Calculated properties

potassium rubidium uranium oxide (KRbU$_2$O$_6$) (Fm-3m) was studied in r2SCAN, where its longitudinal wave velocity of the polycrystalline aggregate equals 5.825 km s⁻¹, its polycrystalline shear wave velocity equals 3.209 km s⁻¹ and its Debye temperature (elastic) equals 421.9 K. Within r2SCAN, the neutral point defect V$_{\mathrm{Si}}$ (site 1 of 3) in Ge4 Si3 (I-4m2) (70 atoms/cell) is found to have a mean radial displacement of the defect's first coordination shell (positive outward) of -0.244 Å and a largest displacement magnitude among host-lattice atoms of 0.342 Å. Within BEEF-vdW, the neutral point defect V$_{\mathrm{Ni}}$ (5-fold site) in strontium rhodium nickel antimonide (Sr$_2$RhNi$_3$Sb$_4$) (P-4m2) (30 atoms/cell) is found to have an electronic density of states near the Fermi level (within about 0.4 eV) of 0.619 states/eV per atom. Within r2SCAN, the (110) surface of MgPd$_2$Zn intermetallic (P4/mmm) (8.3 Å thick layer) is found to have a surface energy σ of 1.34 J/m2. A neutral Mg vacancy (VMg) (8-fold site) in trigonal Mg6IrBi2 (P31m, No. 157) (27-atom simulation cell, with respect to the elemental phases) was studied in PBEsol, where its energy of formation equals 1.33 eV. Within r2SCAN, the point defect Hf$_{\mathrm{Mn}}$ in D019 Mn$_3$Ga (P6$_3$/mmc) (substitution level 1/18) (remark: not the ground state) is found to have a c-axis length of 4.321 Å, an average bond length at the dopant site (12 nearest neighbors) of 2.756 Å and a relative change in volume per atom of -4.765 %. As2 Ba2 Mn3 O2(100) (I4/mmm) (7.8 Å thick layer) was studied in HSE06 (remark: not the ground state), where its electronic density of states near the Fermi level (within about 0.2 eV) equals 0.197 states/eV per atom, its spin polarization ratio near the Fermi energy equals 53.65 % and its largest on-site spin moment equals 4.121 Bohr magnetons. hexagonal ZrO (P-62m) was studied in HSE03+SOC, where its electronic density of states near the Fermi level (within about 0.4 eV) equals 0.034 states/eV per atom. Within HSE06, Zr substituting for Hf (site 1 of 3) in ScHf5C6 (C2/m) (1 in 20) (remark: doubtful: it includes the strain energy of another functional's geometry) is found to have an energy of substitution of 0.13 eV. The (10-10) surface of Y2FeCo3 (P63/mmc) (4.4 Å film) was studied in LDA+SOC, where its WF equals 3.12 eV. A sheet of Nb3Se2 (I4/mmm) (2 layers) was studied in HSE06+D3(BJ), where its computed energy gap equals 0.00 eV. In6 N2 P3 Sb1 (Pm) was studied in PBEsol, where its electronic density of states near the Fermi level (within about 0.4 eV) equals 0.112 states/eV per atom. Within r²SCAN+rVV10, the neutral point defect V$_{\mathrm{Cr}}$ (site 2 of 3) in NbCrCo intermetallic (Amm2) (36-atom supercell, elemental reference states) is found to have an energy of formation of 1.96 eV. The (100) surface of cesium copper fluoride (CsCuF$_3$) (P4/mbm) (9.7 Å thick layer) was studied in EV93 (remark: doubtful), where its WF equals 5.11 eV. Within optB88-vdW, the (001) surface of sodium aluminum selenide (NaAlSe$_2$) (C2/m) (16.9 Å thick layer) is found to have an E$_{vac}$ − E$_{CBM}$ of 3.86 eV. The neutral point defect V$_{\mathrm{Pt}}$ (4-fold site) in Sr$_2$IrPt$_3$Al$_4$ intermetallic (P-4m2) (30 atoms/cell) was studied in PBEsol, where its electronic density of states near the Fermi level (within about 0.4 eV) equals 0.471 states/eV per atom.